Simulation summary

1. Sc₃S₄ (P1̄), point defect Se_S (4-fold site), 1-in-16 replacement: rVV10 (remark: doubtful: it includes the strain energy of another functional's geometry) energy of substitution 0.7 eV
2. Ba₂Au₃CuAs₄ (C222), point defect Ag_Au (5-fold site), 1-in-9 replacement: GGA-PBEsol energy of substitution 0.3 eV
3. Ca₂Ir₃PtSi₄ (C222), point defect Al_Si (site 2 of 3), 1-in-12 replacement: SCAN+rVV10 (remark: doubtful: it includes the strain energy of another functional's geometry) energy of substitution -0.1 eV
4. CeNiAs (P6̄m2), point defect Sb_As, 1-in-8 replacement: TM (remark: doubtful: it includes the strain energy of another functional's geometry) energy of substitution 1.0 eV
5. Mo₃Zn₂N (P4₁32), point defect O_N, 1-in-4 replacement: r²SCAN (remark: doubtful) energy of substitution -0.5 eV
6. Cs₂TlSb (Imm2), point defect Te_Sb, 1-in-9 replacement: PET-OMat-S (machine-learned potential) energy of substitution -1.1 eV
7. orthorhombic beryllium silicon nitride (Pna2₁), point defect Cu_Si, 1-in-8 replacement: r²SCAN energy of substitution 7.7 eV
8. WAlO₄ (Cmmm), point defect Ta_W, 1-in-4 replacement: N12 (remark: doubtful: it includes the strain energy of another functional's geometry) energy of substitution -2.6 eV
9. Hf₄Zr₃C₃N₄ (Cm), point defect B_C (site 2 of 3), 1-in-9 replacement: GGA-PBEsol energy of substitution 1.0 eV
10. LiGaPb₂O₆ (P3̄1m), point defect Sb_Pb, 1-in-6 replacement: GGA-PBEsol energy of substitution -3.3 eV
11. SnPt₂Se₆, point defect Pb_Sn in a sheet, 1-in-4 replacement: GGA-PBEsol energy of substitution 1.0 eV
12. YbHg (Pm3̄m), point defect Lu_Yb, 1-in-16 replacement: BEEF-vdW (remark: doubtful: it includes the strain energy of another functional's geometry) energy of substitution 0.5 eV
13. Ag2CuAl4 (R3m), Pb substituting for Al (next to 3 Ag, 6 Al and 3 Cu), 1 in 16: GGA-PBEsol energy of substitution 1.2 eV
14. zinc-blende InAs (F-43m), Ca substituting for In, 1 in 16: N12 (remark: doubtful) energy of substitution 0.0 eV
15. Sr₃CaRu₂O₉ (P2₁/c), point defect Zr_Sr (site 3 of 3), 1-in-12 replacement: r2SCAN+D3(BJ) (remark: not the ground state; doubtful: it includes the strain energy of another functional's geometry) energy of substitution -1.4 eV
16. Al₃N₂As (P6₃mc), point defect Zn_Al (next to 4 N), 1-in-24 replacement: GGA-PBEsol energy of substitution 0.7 eV
17. La₂GaAl₅ (Amm2), point defect Cd_Ga, 1-in-4 replacement: DFT-LDA (remark: doubtful: it includes the strain energy of another functional's geometry) energy of substitution 0.7 eV
18. cubic CaSiO3 perovskite (Pm-3m), Nb substituting for Ca, 1 in 8: mBEEF energy of substitution 7.9 eV
19. Sc5ZrAu4 (P4/mmm), Zn substituting for Au (site 2 of 2), 1 in 16: GGA-PBEsol energy of substitution 0.8 eV
20. TiWCoPt (Pmmm), point defect Pb_Pt, 1-in-8 replacement: SevenNet-l3i5 (machine-learned potential) energy of substitution 2.9 eV
21. Au₅AgZn₄ (P4/mmm), point defect Sn_Zn (8-fold site), 1-in-16 replacement: PET-OMat-S (machine-learned potential) energy of substitution 0.8 eV
22. HfZrSi₂ (Amm2), point defect Ga_Si (next to 4 Hf, 2 Si and 3 Zr), 1-in-12 replacement: SevenNet-l3i5 (machine-learned potential) energy of substitution 0.4 eV
23. Al₈P₃As₂Sb₃ (Cm), point defect Si_As (site 1 of 2), 1-in-4 replacement: r2SCAN+rVV10 energy of substitution 2.0 eV
24. WAl₁₂ (Im3̄), point defect Ir_W, 1-in-4 replacement: optB88-vdW (remark: doubtful: it includes the strain energy of another functional's geometry) energy of substitution -1.6 eV
25. Sb₄Te₃ (R3̄m), point defect Ni_Sb (3-fold site), 1-in-16 replacement: GGA-PBEsol energy of substitution 1.1 eV
26. IrGa2 (P-62m), Sn substituting for Ga (12-fold site), 1 in 18: optB86b-vdW (remark: doubtful: it includes the strain energy of another functional's geometry) energy of substitution 0.8 eV
27. MAX-phase Mo₂GaC, point defect Ta_Mo, 1-in-16 replacement: PET-OMat-S (machine-learned potential) energy of substitution -0.8 eV
28. AgPb₂ClBr₄ (C2/m), point defect Sn_Pb, 1-in-6 replacement: vdW-DF-cx (remark: doubtful: it includes the strain energy of another functional's geometry) energy of substitution 0.5 eV
29. BiB₂O₄F (P3₂), point defect In_B (next to 1 F and 3 O), 1-in-6 replacement: AM05 (remark: doubtful: it includes the strain energy of another functional's geometry) energy of substitution 4.0 eV
30. MoPt₃ (P4/mmm), point defect Mn_Mo, 1-in-9 replacement: HSE energy of substitution -0.4 eV
31. Mg3CdZn4S8 (P3m1), Li substituting for Mg (site 1 of 3), 1 in 9: GGA-PBEsol energy of substitution 2.0 eV
32. beryllium telluride (F4̄3m), point defect Si_Te, 1-in-27 replacement: r²SCAN (remark: doubtful) energy of substitution 3.9 eV